MgNiIn in Pnma, No. 62
functional: r2SCAN
cell volume per atom: 18.8 Å³/atom

TaNb2WS8 in Imm2, No. 44, neutral Ta_Nb defect, 24-site supercell
functional: LDA
remark: doubtful: the cells may differ in a second way, such as a distortion that only some of them made, so their differences needn't come from the stated change
near-Fermi-level density of states (DOS, window half-width ≈ 0.4 eV): 0.554 states/eV per atom

ZnTiNb2O8 in P2, No. 3, neutral V_O defect (site 3 of 4), pure-element reservoirs, 24-atom supercell
functional: HSE06
remark: doubtful: it includes the strain energy of another functional's geometry
formation enthalpy: 5.71 eV

Ni3Fe3Cu2 in Cmmm, No. 65
functional: PBEsol
remark: doubtful: the cell and its end members may not have kept one structure
energy relative to the composition-weighted average of Ni3Cu5 and Ni3Fe5 in their Cmmm forms: 33.23 meV per atom

YTiVIr2 in F222, No. 22
functional: WC
near-Fermi-level density of states (DOS, window half-width ≈ 0.4 eV): 0.774 states/eV per atom

magnesium hafnate in R-3, No. 148, neutral Hf_Mg defect, 40-site supercell
functional: M11
calculated width of the largest electronic gap close to EF: 6.728 eV
calculated gap between the highest occupied and lowest unoccupied levels: 5.362 eV

Rh4NiSi2 in R-3m, neutral Si-on-Ni antisite, 28-atom cell
functional: r2SCAN
mean outward NN displacement Δr around the defect: -0.053 angstrom
max. displacement of host atoms: 0.060 angstrom

(11-20) BaCuZn2 surface in R-3m, No. 166, film 4.3 angstroms in thickness
functional: r2SCAN
surface formation energy: 0.78 J m⁻²

Nb2PdSi2 in P4/mbm, No. 127
functional: HSE06
near-Fermi-level density of states (DOS, window half-width ≈ 0.2 eV): 0.424 states/eV per atom

BaIrPtO6 in P312, No. 149
functional: PBEsol
ΔHf: -1.22 eV per atom

La4Ti3O12 in R-3, No. 148, Bi_Ti defect (site 2 of 2), 1 of 6 replaced
functional: r2SCAN
length of lattice vector a: 5.653 angstrom
c-axis lattice parameter: 26.25 angstrom
mean distance between the dopant and its 6 nearest neighbours: 2.205 angstrom
atomic volume change ΔΩ/Ω0: 3.427 %

Ta2MoFe in Fm-3m, No. 225
functional: EAM (force field)
B0: 184 GPa